DFT results

[harmonic transition-state theory on rev-vdW-DF2] the reaction Al(C2H5)3Cl* + RuCl3* → Al(C2H5)2Cl* + Ru(C2H5)Cl3* on Al/Ru-terminated RuAl(110) (remark: this method missed its lab check on barriers; the barrier may be far too high, as the path may not begin at the reactant's lowest pose; no saddle, as the path falls straight to the products): log10 of the backward rate constant in s⁻¹ (300 °C, per site at unit coverages) = -4.1
[ωB97M-V/C-PCM//B3LYP-D4] Si-Si scission by HF(aq) (Si model cluster: Si(OH)3-SiH2SiH3), microsolvated by 3 extra waters, 1 mol/L etchant, associative route (remark: this method missed its lab check): Gibbs energy of the reactant complex relative to the separated reactants (25 °C) = 19.6 kJ/mol, Gibbs energy of the first transition state relative to the separated reactants (Si-F forms, 25 °C) = 61.5 kJ/mol, Gibbs energy of the first intermediate relative to the separated reactants (adduct, 25 °C) = 38.2 kJ/mol, Gibbs energy of the second transition state relative to the separated reactants (Si-Si breaks, 25 °C) = 73.7 kJ/mol, Gibbs energy of the second intermediate relative to the separated reactants (with the bond broken and a new group on the center, 25 °C) = 60.1 kJ/mol, Gibbs energy of the third transition state relative to the separated reactants (2 H transfers, 25 °C) = 57.5 kJ/mol